* LaBrI2 in Cmcm, No. 63, -3% (010) biaxial strain: HSE06+D3 longest distance from I to its first shell of neighbours 3.329 Å, strain normal to the (010) plane 1.710 %
* SrPdSi in P63/mmc, No. 194: DFT (r2SCAN) lowest optical phonon at the zone centre (negative if imaginary) 66.37 cm⁻¹
* RbY2InS4 in P-6m2: optB88-vdW computed smallest direct gap 2.384 eV
* CrAl2 in P6/mmm, No. 191: HISS volume 13.2 Å³/atom
* WMnFeAl in F-43m: hybrid DFT (HSE06) longitudinal speed of sound in a polycrystal 6.907 km/s, transverse speed of sound in a polycrystal 4.130 km/s, elastic Debye temperature 592.0 K
* ordered Ge0.5Si2.5N4 in F-43m, No. 216, under 6 GPa: rSCAN computed smallest direct gap 4.218 eV
* YAgO2 in P63/mmc, at 12 GPa: DFT (r2SCAN) (remark: without LO-TO splitting) highest zone-center phonon 724 cm-1
* CsRb2NaF4 in Imm2, No. 44: DFT (r2SCAN) computed smallest direct gap 5.746 eV
* TiMo3 in Cmcm, on the lattice of TiV3: LAK density of states within about 0.2 eV of the Fermi level 0.639 states/eV per atom
* TiRuPdGa in I-4m2, No. 119: hybrid DFT (HSE06) formation energy -0.82 eV/atom
* SrMn2Sb2 in I4/mmm, No. 139, under 0.5 GPa: DFT (r2SCAN) lattice constant a 4.317 Å, lattice constant c 14.07 Å, density 5.587 g/cm³, mean distance to the nearest neighbour 2.898 Å, mean distance from the Sb site to its 4 nearest neighbours 2.731 Å
* LiYS2 in P-3m1: DFT (LDA) computed smallest direct gap 2.348 eV